{"formula": "HfNb11", "sg": "Cmmm", "case": "(010) surface, 7.0 Å film", "xc": "r²SCAN+SOC", "remark": "doubtful: it includes the strain energy of another functional's geometry", "specific surface energy [J/m^2]": 2.24}
{"formula": "K₃B₆O₁₀Br", "sg": "R3m", "case": "Na_K, 1/6 substitution", "xc": "HSE", "cell length a [angstrom]": 10.08, "c [angstrom]": 8.950, "average distance from the impurity site to the 6 nearest atoms [angstrom]": 2.747, "atomic volume change ΔΩ/Ω_0 [%]": -1.218}
{"formula": "Sn2Se3", "sg": "R-3c", "case": "(0001) surface, 9.7 Å film", "xc": "vdW-DF-cx", "DOS near E_F (about ±0.2 eV) [states/eV per atom]": 0.668}
{"formula": "NdSF", "sg": "P4/nmm", "case": "(001) surface, 13.6 Å film", "xc": "GGA-PBEsol", "magnetization M [Bohr magnetons per atom]": 1.00}